## Sr$_2$Ir (Fm$\bar{3}$m)
PBEsol with spin–orbit coupling results
T$_c$ (μ* = 0.10): 0.31 K
T$_c$ (μ* = 0.16): 0.00 K

## Y2Cu2O5 (Pna21)
r²SCAN and HSE06 results
remark: signs depend on the cell's orientation
e$_{15}$: 0.00 C/m²
e$_{24}$: -0.01 C/m²
e$_{31}$: 0.15 C/m²
e$_{32}$: 0.08 C/m²
e$_{33}$: 0.08 C/m²

## Ag2HgGeSe2S2 (Fmm2)
r²SCAN with spin–orbit coupling results
remark: The undoped crystal's own electrons and holes change the coefficient by 10 μV/K or more up to 10¹⁸ per cm³ at 300 K, up to 10¹⁹ at 600 K and up to 10²⁰ at 900 K, and the second set's often at heavier doping and lower temperature too. Those values, of which some even have their sign reversed, hang on the gap, and on giving electrons and holes the same relaxation time. r2SCAN usually makes a gap too narrow. HSE06 gives these bands a gap of 0.82 eV
intrinsic carrier concentration at room temperature: 5.8e+16 cm^-3
intrinsic carrier concentration at 600 K: 1.9e+18 cm^-3
intrinsic carrier concentration at 900 K: 8e+18 cm^-3

## Ca$_2$LaAgS$_4$ (P2/m)
HSE results
ε$_∞$: 5.29
RI: 2.30
linear birefringence: 0.048
R (below E$_g$): 0.155
clamped-ion polarisability: 26.5 Å³ per formula unit